DFT results

Task: estimate the optB88-vdW result for C<sub>6</sub>H<sub>9</sub>N<sub>5</sub>Pd (P-1) (at 4 GPa).
Answer: computed band gap E<sub>g</sub> 2.64 eV

Task: estimate the rSCAN result for CsVCl3 (P63/mmc) (remark: doubtful: it includes the strain energy of another functional's geometry).
Answer: ΔH<sub>f</sub> -1.92 eV atom⁻¹